Task: estimate the r²SCAN+rVV10 with the gap of HSE06, with independent particles result for monoclinic Sb₄Se₅S (space group P2₁).
Answer: 365 nm k value of the film 1.85 and refractive index n of the film at 365 nm 4.15

Task: estimate the r²SCAN+U with the gap of HSE06, with independent particles result for hexagonal BeTi₂O₃ (space group P-62m).
Answer: 365 nm k value of the film 1.34 and refractive index n of the film at 365 nm 2.40

Q: What does r²SCAN with the gap of HSE06, with independent particles give for Sc3Hf6Ir6PdPt2Bi3Sb6 (space group P3m1)?
A: The 365 nm k value of the film is 2.39 and the refractive index n of the film at 365 nm is 4.12.

Q: What does r²SCAN+U with the gap of HSE06, with independent particles give for rhombohedral FeRh₃O₆ (space group R3)?
A: The 365 nm k value of the film is 1.65 and the refractive index n of the film at 365 nm is 3.77.

Task: estimate the r²SCAN with the gap of HSE06, with independent particles result for orthorhombic InGe₃P (space group Imm2).
Answer: 365 nm k value of the film 1.66 and refractive index n of the film at 365 nm 3.89

Task: estimate the r²SCAN, with independent particles result for monoclinic TiSn₅O₃ (space group P2₁).
Answer: 365 nm k value of the film 2.49 and refractive index n of the film at 365 nm 3.10

Q: What does r²SCAN, with independent particles give for tetragonal Nb₈W₆O₇ (space group P4/mmm)?
A: The 365 nm k value of the film is 2.41 and the refractive index n of the film at 365 nm is 2.53.

Task: estimate the r²SCAN with the gap of HSE06, with independent particles result for tetragonal SnGe₃Si₄ (space group I-42m).
Answer: 365 nm k value of the film 2.01 and refractive index n of the film at 365 nm 4.57

Task: estimate the r²SCAN with the gap of HSE06, with independent particles result for Li2Ti4O9 (space group P3c1).
Answer: 365 nm k value of the film 0.00 and refractive index n of the film at 365 nm 2.51

Q: What does r²SCAN with the gap of HSE06, with independent particles give for rhombohedral Sc₅Zr₄TiCo₅Ni₅As₁₀ (space group R3m)?
A: The 365 nm k value of the film is 2.44 and the refractive index n of the film at 365 nm is 4.02.

Task: estimate the r²SCAN, with independent particles result for rhombohedral Sc₃Zr₂N₄ (space group R-3m).
Answer: 365 nm k value of the film 0.89 and refractive index n of the film at 365 nm 1.75

Q: What does r²SCAN, with independent particles give for orthorhombic CsBa₂Pd₂Si₁₅ (space group Imma)?
A: The 365 nm k value of the film is 2.61 and the refractive index n of the film at 365 nm is 3.49.